Simulation summary

Formula  Symmetry  Case  measured  Theory  Result
GaAl2Sb3  Imm2  +2.25% uniaxial strain along [010], other dimensions held  -  DFT (PBEsol)  lowest optical phonon at the zone centre (negative if imaginary) 59.07 cm⁻¹
SrPbSn2O6  Pmm2  -  -  MACE-MPA-0 (machine-learned potential)  lowest optical phonon at the zone centre (negative if imaginary) 51.19 cm⁻¹
Al3InP4  P-43m  -  -  DFT (PBEsol)  lowest optical phonon at the zone centre (negative if imaginary) 91.32 cm⁻¹
HfS2  -  sheet, +3% uniaxial strain in its plane, at right angles to a shortest lattice vector, other dimensions held  -  DFT (PBEsol)  lowest optical phonon at the zone centre (negative if imaginary) 147.8 cm⁻¹
TaW₄Ti₃  Cmmm  -  -  EAM (force field)  lowest optical phonon at the zone centre (negative if imaginary) 26.40 cm⁻¹
cubic hafnium oxide  -  under 6 GPa  HfO2 (phase not stated) at ambient pressure: electronic permittivity = 4 (refractive index squared), refractive index = 1.95 (infrared)  r2SCAN meta-GGA  lowest optical phonon at the zone centre (negative if imaginary) 259.7 cm⁻¹; mean electronic relative permittivity 4.905; long-wavelength refractive index (mean over directions) 2.215; birefringence (extraordinary less ordinary index) 0.000
In₄P₂AsSb  R3m  -  -  r2SCAN meta-GGA  lowest optical phonon at the zone centre (negative if imaginary) 32.55 cm⁻¹
Al₂SeS  P-6m2  cell parameters taken from Ga₂SeS  -  PBE+D3(BJ)  lowest optical phonon at the zone centre (negative if imaginary) 30.89 cm⁻¹; mean electronic relative permittivity 6.519; long-wavelength refractive index (mean over directions) 2.553; birefringence (extraordinary less ordinary index) -0.254
IrCo₃GeSi₃  R3  under 1.5 GPa  -  DFT (PBEsol)  lowest optical phonon at the zone centre (negative if imaginary) 141.3 cm⁻¹
Zn₂SSe  R-3m  -  -  DFT (PBEsol)  lowest optical phonon at the zone centre (negative if imaginary) -54.70 cm⁻¹
NaTaS₃  R3c  -  -  PET-OMAD-S+D3(BJ) (machine-learned potential)  lowest optical phonon at the zone centre (negative if imaginary) 49.99 cm⁻¹
GeGa2Te4  -  sheet  -  MACE-MPA-0 (machine-learned potential)  lowest optical phonon at the zone centre (negative if imaginary) -49.96 cm⁻¹
Ga₃AlAs₄  P3m1  uniaxial strain ε = +3.6% along [0001]  -  SevenNet-0+D3(BJ) (machine-learned potential)  lowest optical phonon at the zone centre (negative if imaginary) 48.58 cm⁻¹
gallium selenide (GaSe)  -  nanosheet, +2.25% in-plane biaxial strain  -  DFT (PBEsol)  lowest optical phonon at the zone centre (negative if imaginary) 55.02 cm⁻¹
HgZnS2  R3m  -  -  Stillinger-Weber (force field)  lowest optical phonon at the zone centre (negative if imaginary) 74.75 cm⁻¹
AuAlTeSe  Pmm2  -  -  PET-OMat-S+D3(BJ) (machine-learned potential)  lowest optical phonon at the zone centre (negative if imaginary) -75.57 cm⁻¹